DFT-r2SCAN predicts that near-interfacial V_In defect containing 2 added H atoms, a-HfO2 on a-In2O3 (3.0 Å into the a-In2O3 from interface 1) (remark: one site in one model; a metastable level in HSE06; the glass itself may hold the carrier; includes a wider rearrangement of the stack; the same calculation in HSE06 missed its lab check) has an Et − Ev (+3/+2), a-In2O3 of 0.79 eV and an Et − Ev (0/-1), a-In2O3 of 0.58 eV.